According to GGA-PBEsol, Ta3Mo intermetallic (space group Fm-3m) has a DOS near EF (about ±0.2 eV) of 1.045 states/eV per atom and an average band velocity magnitude at EF of 6.214 10⁵ m/s.

At the DFT-LDA level, a (010)-oriented surface of Pt6Cu5Al intermetallic (space group Cmmm) (thickness t = 17.6 Å) shows a DOS near EF (about ±0.2 eV) of 0.517 states/eV per atom.

According to HSE, a (100)-oriented surface of HfTi4C5 (hafnium titanium carbide) (space group C2/m) (thickness t = 8.9 Å) has a DOS near EF (about ±0.2 eV) of 0.375 states/eV per atom.

According to r²SCAN, a (110)-oriented surface of Ag7Al3 intermetallic (space group Pmm2) (thickness t = 9.4 Å) has a DOS near EF (about ±0.2 eV) of 0.298 states/eV per atom.

At the r²SCAN level, a (10-10)-oriented surface of hafnium mononitride (HfN) (space group P6_3/mmc) (thickness t = 13.5 Å) shows a DOS near EF (about ±0.2 eV) of 0.316 states/eV per atom.

According to rev-vdW-DF2, a (0001)-oriented film of Cu2Sn3 intermetallic (≈8-Å-thick layer) has a DOS near EF (about ±0.2 eV) of 0.624 states/eV per atom.

According to r²SCAN, Ti4Fe5Ga intermetallic (space group P4/mmm) has a DOS near EF (about ±0.2 eV) of 0.297 states/eV per atom.

At the HSE level, RuRhPtAl3 (space group Amm2) shows a DOS near EF (about ±0.2 eV) of 0.152 states/eV per atom.

At the GGA-PBEsol level, HfTa2NbN4 (space group P3m1) shows a DOS near EF (about ±0.2 eV) of 0.192 states/eV per atom, a Voigt–Reuss–Hill shear modulus of 205.8 GPa, a Young's modulus (Voigt–Reuss–Hill average) of 512.2 GPa, a second-order elastic constant C11 of 626.8 GPa, a second-order elastic constant C12 of 207.0 GPa and a second-order elastic constant C13 of 171.0 GPa.

At the r2SCAN+SOC level, a (10-10)-oriented surface of BaIrRh2In4 intermetallic (space group R-3m) (thickness t = 3.9 Å) (remark: doubtful) shows a DOS near EF (about ±0.2 eV) of 0.567 states/eV per atom.

At the r2SCAN+SOC level, ScAg4 intermetallic (space group I4/m) shows a DOS near EF (about ±0.2 eV) of 0.347 states/eV per atom.

At the HSE level, the (110) surface of Ca3Pd2Ag (space group P4/mmm) (5.0 Å film) shows a DOS near EF (about ±0.2 eV) of 0.404 states/eV per atom.